DFT results

formula; symmetry; system; theory; remark; result
Ti5Pd; P4/mmm; -; DFT-r2SCAN; -; "unit-cell parameter a 2.918 Å; cell parameter along the c axis 11.77 Å"
InGa₂Te₂Se; Cm; -; HSE06+D3; -; atomic volume 31.1 Å3/atom
Ta₆W₅Mo; Immm; neutral point defect Vac_Ta (next to 1 Mo and 7 W), 24-atom host supercell; HSEsol; -; average DOS within approximately ±0.4 eV of the Fermi level 0.690 states/eV per atom
Sc₃Pd₂Zn₃ (10-10) surface; P-62m; film thickness 6.0 Å; HISS+SOC; doubtful: it includes the strain energy of another functional's geometry; specific surface energy 1.58 J/m^2
inverse Heusler Mn₂CoSb; -; neutral point defect Mn_Sb, 32-atom host supercell; DFT-PBEsol; doubtful; "average DOS within approximately ±0.4 eV of the Fermi level 0.783 states/eV per atom; spin polarisation in the vicinity of the Fermi level 54.42 %; net spin magnetization integrated over the cell 34 Bohr magnetons; maximum site-projected spin moment 3.325 Bohr magnetons"
Hf₂Nb₂C₃ (001) surface; C2/m; film thickness 16.0 Å; DFT-r2SCAN; -; "mean nearest-neighbor separation 2.170 Å; z_max − z_min of the slab's atomic positions 14.30 Å; separation of the closest pair of atoms 2.032 Å"
Ba3Sr2In4; P-3m1; K substituting for Sr, 1 in 8; PET-MAD-S 1.6 (machine-learned potential); -; substitutional energy 0.80 eV
Zr2RuGa8; P4/mmm; Cd substituting for Ga (site 2 of 3), 1 in 32; DFT-r2SCAN; -; substitutional energy 0.20 eV
LiLuTe₂ (11-20) surface; R-3m; film thickness 14.7 Å; HISS+SOC; -; E_vac − E_CBM 3.42 eV
TaIr; Pmma; point defect W_Ir (site 1 of 2), 1/12 substitution; HISS; -; average DOS within approximately ±0.4 eV of the Fermi level 0.522 states/eV per atom
Co₂AlSi₂; P-3m1; -; N12-SX; -; average DOS within approximately ±0.4 eV of the Fermi level 0.233 states/eV per atom
Zn₃As₂O₈; P-1; -; PBEsol+U; -; incompressibility 76 GPa
PuMn2Si2; I4/mmm; (100) surface, 5.7 Å film; DFT-PBEsol; doubtful; "mean nearest-neighbor separation 2.424 Å; z_max − z_min of the slab's atomic positions 3.795 Å; separation of the closest pair of atoms 2.282 Å"
LiCa2ReO6; C2/m; neutral O vacancy (2-fold site), 40-atom cell; DFT (LDA); doubtful: the moment doesn't fit the electron count, so bands are partly filled on this k-mesh; "net spin magnetization integrated over the cell 0.957 Bohr magnetons; maximum site-projected spin moment 0.452 Bohr magnetons"
TiCo4Al5; P4/mmm; neutral Ti vacancy, 40-atom cell; DFT-PBEsol; -; "average outward displacement of the defect's nearest neighbors -0.026 Å; maximum host-atom displacement Δr_max 0.051 Å"
Ga₁₂Al₆ON₁₄As₃; P31m; -; DFT-HSE06; -; average DOS within approximately ±0.4 eV of the Fermi level 0.113 states/eV per atom
CaPuO₄; R-3m; -; DFT-PBEsol; -; atomic volume 12.3 Å3/atom
Bi₂Sb₄SeTe₈; C2/m; nanosheet, layer number N = 1; r2SCAN+D3(BJ); -; calculated minimum direct energy gap 1.133 eV
Hf₂TiInN; P4/mmm; neutral point defect Vac_N, 30-atom host supercell; DFT-HSE06; doubtful: the moment doesn't fit the electron count, so bands are partly filled on this k-mesh; "calculated highest occupied to lowest unoccupied eigenvalue gap 0.000 eV; net spin magnetization integrated over the cell 1.5 Bohr magnetons; maximum site-projected spin moment 0.651 Bohr magnetons"
Sr₂Ni₂Pd₄Sn; C2; -; DFT-HSE06; -; "average DOS within approximately ±0.4 eV of the Fermi level 0.282 states/eV per atom; formation energy referenced to the C2/m phases of Sr₂Pd₆Sn and Sr₂Ni₆Sn 17.77 meV/atom"
IrCo7Ni2; C2/m; (100) surface, 6.2 Å film; PET-OMat-S (machine-learned potential); -; specific surface energy 2.52 J/m^2
HfTiZr4Ga4; P4/m; -; DFT-PBEsol; -; atomic volume 18.8 Å3/atom
CuZn₃InS₅; P1; point defect Ga_In (site 1 of 2), 1/4 substitution; PET-OMat-S (machine-learned potential); -; substitutional energy -0.28 eV
V₇Ru₅ (010) surface; Cmmm; film thickness 12.6 Å; DFT (LDA); -; vacuum work function 4.93 eV
DyBiV2O8; I-4m2; -; DFT-HSE06; doubtful: it includes the strain energy of another functional's geometry; formation energy referenced to the I41/amd phases of DyVO₄ and BiVO₄ 3.477 meV/atom
HfPtSe₂Te₂; P-3m1; neutral point defect Se_Hf, 24-atom host supercell; DFT (LDA); doubtful; average DOS within approximately ±0.4 eV of the Fermi level 0.242 states/eV per atom
NiHfP₂; P4/nmm; neutral point defect Cᵢ, 32-atom host supercell; DFT-r2SCAN; -; maximum host-atom displacement Δr_max 0.309 Å
Mg₉InGa₂; P4/mmm; point defect Ge_Ga, 1/8 substitution; r2SCAN+D3(BJ)-ATM; -; average DOS within approximately ±0.4 eV of the Fermi level 0.368 states/eV per atom
Zr₂TaGe₆ (001) surface; C222; film thickness 20.8 Å; DFT-HSE06; -; calculated bandgap 0.00 eV
chalcopyrite CuGaS2; I-42d; Zn substituting for Ga, 1 in 8; mBEEF; doubtful: it includes the strain energy of another functional's geometry; substitutional energy 0.39 eV
BaScAu (101) surface; P4/nmm; film thickness 12.1 Å; DFT-HSE06; -; average DOS within approximately ±0.2 eV of the Fermi level 1.032 states/eV per atom
Ge2BiSb3Te8; Cm; -; r2SCAN+rVV10; -; "unit-cell parameter a 7.387 Å; b-axis lattice constant 4.267 Å; cell parameter along the c axis 28.04 Å"